Simulation summary

Task: estimate the r2SCAN result for Ba2SrC4N2 [P21/c, #14].
Answer: density ρ 4.32 g/cm³, signed distance to the hull of all other phases (positive above) -57 meV/atom and cohesion energy 5.67 eV/atom

Task: estimate the Boltzmann equation in r2SCAN result for Cs3AlCH2Te2 [Pbca, #61] (temperature: 300).
Answer: average frequency-normalised phonon broadening at 300 K at the r2SCAN level 15.4 %